Simulation summary

In2HfO5 (P21/c) by DFT-r2SCAN → ΔE vs. competing phases 67 meV atom⁻¹
NiFeHfO5 (P21/c) by r2SCAN+U → ΔE vs. competing phases 117 meV atom⁻¹
ordered Sc0.2Ga0.8N (Cmc21) by DFT-r2SCAN → ΔE vs. competing phases 84 meV atom⁻¹
MnRhAl2 (P4/mmm) by DFT-r2SCAN → ΔE vs. competing phases 35 meV atom⁻¹, DOS at the Fermi level 0.32 per eV per atom
Ni2SnRuO6 (P21/m) by r2SCAN+U+rVV10 → ΔE vs. competing phases 61 meV atom⁻¹, DOS at the Fermi level 0.13 per eV per atom
MnIrAl (I4/mmm) by DFT-r2SCAN → ΔE vs. competing phases 19 meV atom⁻¹, DOS at the Fermi level 0.34 per eV per atom
Zn3CoTe5 (P3) by r2SCAN+rVV10 → ΔE vs. competing phases 42 meV atom⁻¹, atomisation energy per atom 2.88 eV atom⁻¹
Co2FeSbO6 (R3) by r2SCAN+U → ΔE vs. competing phases 16 meV atom⁻¹